[PBEsol] hexagonal CoCu (P-6m2): density of states within about 0.2 eV of the Fermi energy = 1.036 states/eV per atom, avg. Fermi velocity vF = 3.173 10⁵ m/s, spin polarisation near the Fermi level = -67.01 %, largest local spin magnetic moment μ_spin = 1.694 Bohr magnetons
[WC] δ-Al3Pd2 (P-3m1): density of states within about 0.2 eV of the Fermi energy = 0.234 states/eV per atom
[LDA] tetragonal Pb2MnN2 (I4/mmm): density of states within about 0.2 eV of the Fermi energy = 0.248 states/eV per atom, largest local spin magnetic moment μ_spin = 3.496 Bohr magnetons
[r2SCAN] trigonal TaCrN2 (P-3m1): density of states within about 0.2 eV of the Fermi energy = 0.290 states/eV per atom, avg. Fermi velocity vF = 4.762 10⁵ m/s, spin polarisation near the Fermi level = 5.76 %, largest local spin magnetic moment μ_spin = 2.790 Bohr magnetons